Compound, Space group, Case, Method, Calculated electronic gap between occupied and empty levels [eV]
Ga4PAs2Sb, P3m1, "C substituting for P, 1 in 4", PBE+D3, 0.000
orthorhombic ZnSb, Pbca, "Ga substituting for Zn, 12.5% Ga", DFT (LDA), 0.000
Ga₃In₅N₈, P4̄, "neutral Ga-on-In antisite (GaIn) (site 1 of 4), 32-atom supercell", DFT-PBE, 0.116
CuPt-type GaInAs₂, -, -, optB88-vdW, 0.000
GeCSi₁₀, P1, "neutral Si vacancy (VSi) (site 3 of 10), 36-atom supercell", AM05, 0.000
InGaPAs, P3m1, "Hg substituting for In (next to 3 As and 1 P), 1 in 8", DFT-PBEsol, 0.000
GeSb₂SeTe₃, -, "Cl incorporated on the Te sublattice (ClTe) (next to 3 Ge and 3 Sb) in a sheet, 1 out of 12", DFT-PBE, 0.000
CaMg7Si4, P-43m, "Bi substituting for Mg (site 1 of 3), 1 in 14", DFT-PBE, 0.000